[r²SCAN + SOC] rhombohedral Ca3Sb2Te2S4 (R-3m, No. 166): valence spin splitting = 0.00 meV, valence spin splitting coefficient α = 0.00 eV Å, conduction spin splitting = 0.00 meV, conduction spin splitting coefficient α = 0.00 eV Å
[r²SCAN + SOC] triclinic C18H16B2F8N4 (P-1, No. 2): valence spin splitting = 0.00 meV, valence spin splitting coefficient α = 0.00 eV Å, conduction spin splitting = 0.00 meV, conduction spin splitting coefficient α = 0.00 eV Å
[r²SCAN + SOC] monoclinic VLiO2Cl2 (P2_1, No. 4): valence spin splitting = 5 meV, conduction spin splitting = 0.00 meV
[r²SCAN + SOC] rhombohedral MoCu3O3F3 (R3, No. 146): valence spin splitting = 86 meV, conduction spin splitting = 0.00 meV
[r²SCAN + SOC] C7H6N6O6 (P-1): valence spin splitting = 0.00 meV, valence spin splitting coefficient α = 0.00 eV Å, conduction spin splitting = 0.00 meV, conduction spin splitting coefficient α = 0.00 eV Å
[r²SCAN + SOC] orthorhombic HfPbF6 (Cmme, No. 67): valence spin splitting = 0.00 meV, valence spin splitting coefficient α = 0.00 eV Å, conduction spin splitting = 0.00 meV, conduction spin splitting coefficient α = 0.00 eV Å
[r²SCAN + SOC] monoclinic PtAcCsO3 (C2/m, No. 12): valence spin splitting = 0.00 meV, valence spin splitting coefficient α = 0.00 eV Å, conduction spin splitting = 0.00 meV, conduction spin splitting coefficient α = 0.00 eV Å
[r²SCAN + SOC] cubic CoScLiSb (F-43m, No. 216): valence spin splitting = 5 meV, conduction spin splitting = 0.00 meV
[r²SCAN + SOC] Cs2RbGaO3 (C2/m): valence spin splitting = 0.00 meV, valence spin splitting coefficient α = 0.00 eV Å, conduction spin splitting = 0.00 meV, conduction spin splitting coefficient α = 0.00 eV Å
[r²SCAN + SOC] triclinic VSbO2F6 (P-1, No. 2): valence spin splitting = 0.00 meV, valence spin splitting coefficient α = 0.00 eV Å, conduction spin splitting = 0.00 meV, conduction spin splitting coefficient α = 0.00 eV Å
[r²SCAN + SOC] orthorhombic Na2N2O3·H2O (Pbcm, No. 57): valence spin splitting = 0.00 meV, valence spin splitting coefficient α = 0.00 eV Å, conduction spin splitting = 0.00 meV, conduction spin splitting coefficient α = 0.00 eV Å
[r²SCAN + SOC] NaLa2TaO6 (P21/c): valence spin splitting = 0.00 meV, valence spin splitting coefficient α = 0.00 eV Å, conduction spin splitting = 0.00 meV, conduction spin splitting coefficient α = 0.00 eV Å
[r²SCAN + SOC] orthorhombic W2Ba4Na2O11 (Amm2, No. 38): valence spin splitting = 2 meV, valence spin splitting coefficient α = 0.08 eV Å, conduction spin splitting = 6 meV, conduction spin splitting coefficient α = 0.10 eV Å
[r²SCAN + SOC] K3LiHf2S6 (C2/m): valence spin splitting = 0.00 meV, valence spin splitting coefficient α = 0.00 eV Å, conduction spin splitting = 0.00 meV, conduction spin splitting coefficient α = 0.00 eV Å
[r²SCAN + SOC] hexagonal CsGeP (P6_3mc, No. 186): valence spin splitting = 24 meV, conduction spin splitting = 0.00 meV
[r²SCAN + SOC] trigonal Cr2InTlO8 (P-3m1, No. 164): valence spin splitting = 0.00 meV, valence spin splitting coefficient α = 0.00 eV Å, conduction spin splitting = 0.00 meV, conduction spin splitting coefficient α = 0.00 eV Å
[r²SCAN + SOC] rhombohedral LaKO2 (R-3m, No. 166): valence spin splitting = 0.00 meV, valence spin splitting coefficient α = 0.00 eV Å, conduction spin splitting = 0.00 meV, conduction spin splitting coefficient α = 0.00 eV Å
[r²SCAN + SOC] monoclinic BiBaLiSe3 (P2_1/m, No. 11): valence spin splitting = 0.00 meV, valence spin splitting coefficient α = 0.00 eV Å, conduction spin splitting = 0.00 meV, conduction spin splitting coefficient α = 0.00 eV Å
[r²SCAN + SOC] tetragonal MgCaSi2P4 (I-4, No. 82): valence spin splitting = 0.00 meV, conduction spin splitting = 0.00 meV
[r²SCAN + SOC] monoclinic C10H12N6O2 (P2_1/c, No. 14): valence spin splitting = 0.00 meV, valence spin splitting coefficient α = 0.00 eV Å, conduction spin splitting = 0.00 meV, conduction spin splitting coefficient α = 0.00 eV Å
[r²SCAN + SOC] rhombohedral Cu2CsSbCl6 (R-3, No. 148): valence spin splitting = 0.00 meV, valence spin splitting coefficient α = 0.00 eV Å, conduction spin splitting = 0.00 meV, conduction spin splitting coefficient α = 0.00 eV Å
[r²SCAN + SOC] monoclinic Sn2MgCaSe4 (P2/m, No. 10): valence spin splitting = 0.00 meV, valence spin splitting coefficient α = 0.00 eV Å, conduction spin splitting = 0.00 meV, conduction spin splitting coefficient α = 0.00 eV Å
[r²SCAN + SOC] monoclinic SrSHCl (C2/m, No. 12): valence spin splitting = 0.00 meV, valence spin splitting coefficient α = 0.00 eV Å, conduction spin splitting = 0.00 meV, conduction spin splitting coefficient α = 0.00 eV Å
[r²SCAN + SOC] monoclinic NaK2AsO4 (P2_1/m, No. 11): valence spin splitting = 0.00 meV, valence spin splitting coefficient α = 0.00 eV Å, conduction spin splitting = 0.00 meV, conduction spin splitting coefficient α = 0.00 eV Å